DFT results

Calculations on the (Sc_{Hf} + Y_{Zr}) complex in HfZrO4 in Pc, #7 (polar orthorhombic phase, Hf and Zr in alternate (001) planes, charge -1, spin 1/2, about C1 symmetry, nucleus: Sc with 7 O at 2.11 to 2.33 Å, part of the defect, 2.12 Å from the atom with the most spin) with PBEsol on HSE06 geometries (remark: transition-metal guests' couplings missed their lab check; this charge is never the stable one) yield an isotropic ⁴⁵Sc hyperfine coupling constant A_iso of -10.7 MHz and an axial ⁴⁵Sc HFC parameter b (A∥ = A_iso + 2b) of 0.15 MHz.

With r²SCAN on HSE06 geometries, we obtain for the (Sc_{Hf} + Si_{Hf}) complex in monoclinic HfO2 in P21/c, #14 (charge -2, spin 1/2, about C1 symmetry, nucleus: Sc with 7 O at 2.05 to 2.31 Å, part of the defect, 2.88 Å from the atom with the most spin) (remark: transition-metal guests' couplings missed their lab check) an isotropic ⁴⁵Sc hyperfine coupling constant A_iso of 6.60 MHz and an axial ⁴⁵Sc HFC parameter b (A∥ = A_iso + 2b) of 0.76 MHz.

With r²SCAN on HSE06 geometries, we obtain for the (Sc_{Ga} + Vac_{Ga}) complex in GaN (charge -2, spin 1/2, about C1 symmetry, nucleus: Sc with 4 N at 1.94 to 2.17 Å, part of the defect, 4.59 Å from the atom with the most spin) (remark: transition-metal guests' couplings missed their lab check) an isotropic ⁴⁵Sc hyperfine coupling constant A_iso of -0.30 MHz and an axial ⁴⁵Sc HFC parameter b (A∥ = A_iso + 2b) of -0.38 MHz.